TiC [Fm-3m], interstitial Ga atom by optB86b-vdW on r²SCAN geometries (remark: not checked against measurements; it pushes an atom of C off its site) → solution energy of Ga relative to bulk Ga 6.02 eV
TaN [P-6m2], Pt replacing Ta by DFT (r2SCAN) (remark: not checked against measurements) → heat of solution of platinum (references: bulk Pt and bulk Ta) 4.93 eV
TiSi [Pnma], one Ar atom captured by the Ti monovacancy, Ar with 7 Si and 4 Ti neighbors, including vacancy formation, chemical potentials from gaseous Ar and pure Ti by PBEsol on rescaled r²SCAN geometries (remark: not checked against measurements) → solution energy without ZPE correction 8.82 eV, solution energy including r2SCAN zero-point energy 8.86 eV
Ti5Si3 [P63/mcm], one Cl atom captured by the Ti monovacancy, lowest of the inequivalent Ti sites, Cl coordinated by 5 Ti, vacancy formation included, Cl from HCl releasing H2, removed Ti referenced to the pure element by r²SCAN+rVV10 on rescaled r²SCAN geometries (remark: not checked against measurements; a site further from the vacancy may bind it more) → solution energy without ZPE correction 1.96 eV, solution energy including r2SCAN zero-point energy 1.96 eV
an extra La atom in amorphous GeO2, charge 0, mean over cells' lowest sites by HSE06 on r²SCAN geometries (remark: not checked against measurements; a learned potential made the glass; charge or spin leaves the guest in some cells) → solution energy referenced to the isolated La atom -8.42 eV
TaC [Fm-3m], Fe replacing C, element-rich limits at μ_i = μ_i(pure element) or where a vacancy formation energy reaches zero, other compounds neglected by RPBE on r²SCAN geometries (remark: not checked against measurements) → Fe impurity formation energy in the Ta-rich limit, referenced to bulk Fe 3.46 eV, Fe impurity formation energy in the C-rich limit, referenced to bulk Fe 3.88 eV
RuTi [Pm-3m], Os replacing Ti by PBEsol on r²SCAN geometries (remark: not checked against measurements; may not be converged with the cell's size) → heat of solution of osmium (references: bulk Os and bulk Ti) 2.91 eV
Ti [P63/mmc], interstitial Ir atom by PBEsol on r²SCAN geometries (remark: not checked against measurements) → solution energy of Ir relative to bulk Ir 0.33 eV